With r2SCAN with HSE06 band edges, we obtain for an Er atom occupying a Sr lattice site in tetragonal Cu₂SrO₄ [I4₁/a] (in equilibrium with the phases into which the crystal would decompose) (remark: further charges may be stable) a defect formation energy E^f for a mid-gap Fermi level of -0.40 eV.
Calculations on a C atom occupying an As lattice site in triclinic AlK₃As₂ [P1̄] (site 2i at 0.37 0.28 0.65, in the growth that favours it most) with r2SCAN+rVV10 with HSE06 band edges (remark: further charges may be stable) yield a defect formation energy E^f for a mid-gap Fermi level of 2.80 eV.
With r2SCAN with HSE06 band edges, we obtain for a C atom occupying a Ge lattice site in tetragonal GeSi₃ [P4̄m2] (in the growth that favours it most) a defect formation energy E^f for a mid-gap Fermi level of 2.08 eV.
With r2SCAN with HSE06 band edges, we obtain for a Ni atom occupying a Ga lattice site in monoclinic AlGa₃N₄ [Cm] (site 2a at 0 0 0, in the growth that favours it most) (remark: further charges may be stable) a defect formation energy E^f for a mid-gap Fermi level of 3.31 eV.
Calculations on Al on Zn's site in CuZn3InS5 [P1] (site 1a at 0.0 0.2 0.4, in the growth that favours it most) with r2SCAN with HSE06 band edges yield a defect formation energy E^f for a mid-gap Fermi level of 0.09 eV.
With r2SCAN with HSE06 band edges, we obtain for a F atom occupying an O lattice site in trigonal InSiO₃ [P3̄1m] (in the growth that favours it most) a defect formation energy E^f for a mid-gap Fermi level of 0.20 eV.
Calculations on Si on Ga's site in BiGaIr2S6 [P21/m] (in the growth that favours it most) with r2SCAN with HSE06 band edges yield a defect formation energy E^f for a mid-gap Fermi level of 0.64 eV.
Calculations on a Fe atom occupying a Hf lattice site in monoclinic HfCu₂Te₂Se [C2/m] (in the growth that favours it most) with r2SCAN with HSE06 band edges (remark: further charges may be stable) yield a defect formation energy E^f for a mid-gap Fermi level of 0.64 eV.
Calculations on a Sr atom occupying an Ag lattice site in monoclinic AgSnO₅As [C2/c] (in equilibrium with the phases into which the crystal would decompose) with r2SCAN with HSE06 band edges yield a defect formation energy E^f for a mid-gap Fermi level of 0.54 eV.
With r2SCAN with HSE06 band edges, we obtain for O vacancy in Na2BeSiO4 [P21/c] (site 4e at 0.06 0.24 0.38, in the growth that favours it most) (remark: further charges may be stable) a defect formation energy E^f for a mid-gap Fermi level of 1.05 eV.
With r2SCAN+rVV10 with HSE06 band edges, we obtain for I on Te's site in NaPrTe2 [Fd-3m] (in the growth that favours it most) a defect formation energy E^f for a mid-gap Fermi level of -0.23 eV.
Calculations on a Dy monovacancy in tetragonal DyPS₄ [I4₁/acd] (site 8a at 0 0.25 0.38, in the growth that favours it most) with r2SCAN with HSE06 band edges (remark: further charges may be stable) yield a defect formation energy E^f for a mid-gap Fermi level of 1.45 eV.
With r2SCAN+rVV10 with HSE06 band edges, we obtain for Pd vacancy in PdSe2 [P21/c] (in the growth that favours it most) (remark: further charges may be stable) a defect formation energy E^f for a mid-gap Fermi level of 1.31 eV.
Calculations on a Fe atom occupying a Bi lattice site in rhombohedral Bi₂TeS₂ [R3m] (site 3a at 0 0 0, in the growth that favours it most) with r2SCAN+rVV10 with HSE06 band edges yield a defect formation energy E^f for a mid-gap Fermi level of 1.11 eV.
With r2SCAN with HSE06 band edges, we obtain for a Mg atom occupying an Y lattice site in monoclinic Ag₅YSr₂S₆ [C2/m] (in the growth that favours it most) a defect formation energy E^f for a mid-gap Fermi level of 0.20 eV.
With r2SCAN+rVV10 with HSE06 band edges, we obtain for a Se atom occupying a Cl lattice site in monoclinic Hg₂PBrCl [C2/m] (in equilibrium with the phases into which the crystal would decompose) (remark: further charges may be stable) a defect formation energy E^f for a mid-gap Fermi level of 1.05 eV.